r2SCAN+SOC run on Mg2ScCu in P4mm finished: volume per atom = 19.6 Å^3/atom